First-principles data

transition-state theory on optB88-vdW//r²SCAN+rVV10 run on bare W(110), reaction Hf(NEtMe)4 → Hf(NEtMe)3* + NEtMe* (Hf(NEtMe)4 = tetrakis(ethylmethylamido)hafnium) at a full inhibitor layer of aniline (bound by aniline → C6H6N* + ½ H2; 2.7 per nm²), 1.48 nm² cell, gas at 10 Pa (remark: not checked against measurements; from a constrained structure, not a true saddle; the final products' energy is unknown; the inhibitors move aside, over an unknown barrier; with estimated vibrations) finished: log10 of the net rate per site in s⁻¹, ignoring competing reactions (150 °C) = -32.9, log10 of the net rate per site in s⁻¹, ignoring competing reactions (250 °C) = -28.0, log10 of the net rate per site in s⁻¹, ignoring competing reactions (350 °C) = -24.6
transition-state theory on r²SCAN+rVV10 run on Si(100)-(2×1), with one H on each dimer atom, carrying the product of Si-H* + Ru(cymene)(chd) → Si-Ru(cymene)(chd·H)*, reaction Ru(cymene)(chd·H)* + H2 → Ru(chd·H)(H2)* + cymene (with further changes of bonds), at a gas pressure of 10 Pa, in a 1.18 nm² simulation cell (remark: not checked against measurements; a lower path may exist; other bonds change too; the precursor's own reaction is doubtful; with estimated vibrations) finished: log10 of the net rate per site in s⁻¹, ignoring competing reactions (150 °C) = -9.2, log10 of the net rate per site in s⁻¹, ignoring competing reactions (250 °C) = -6.7, log10 of the net rate per site in s⁻¹, ignoring competing reactions (350 °C) = -5.0, log10 of the net rate per site in s⁻¹, ignoring competing reactions (450 °C) = -3.7